GaAs (space group F-43m), substitutional S on the As site at the (111) extrinsic stacking fault, q = +1
functional: r2SCAN (VASP)
remark: not checked against measurements; uncertain by about 0.005 eV from the potential step across the fault
dopant segregation energy at the site closest to the fault plane, taken from the side of the polar fault with the lower dopant energy, negative values meaning segregation is favored: -0.001 eV
minimum segregation energy over sites near the planar fault, for the side of the polar fault on which the defect has the lower energy, negative if bound to the fault: -0.019 eV